First-principles data

r2SCAN molecular dynamics gives the recoil ejection of SiF from the surface of (2×1)-reconstructed Si(100) surface with one H per dimer atom, of which 3.4 per nm² are then replaced with F (one run with SiF recoiling as a unit at an initial 8.689 eV along the outward normal, bound to the surface by 3 Si–Si bonds, its Si starting 1.51 Å below the uppermost atom, 1.18 nm² supercell at 0 K) a SiF kinetic energy perpendicular to the surface at 101.8 fs of 1.01 eV, a SiF kinetic energy perpendicular to the surface at 128.8 fs of 0.71 eV and a SiF kinetic energy perpendicular to the surface at 160.3 fs of 0.54 eV.